DFT results

Formula; Space group; Case; Method; Remark; C 1s BE shift referenced to the carbon-on-silicon defect with charge 0 [eV]; C 1s BE shift due to initial-state effects, relative to the C-on-Si defect at q = 0 [eV]; Final-state component of the C 1s CLS (vs. C_Si with q = 0) [eV]
α-quartz SiO2; P3221; C on Si's site next to interstitial O, charge 0, atom: C with 4 O at 1.38 to 1.41 Å, part of the defect; r2SCAN ΔSCF; such values missed their lab check; -0.53; -0.44; -0.09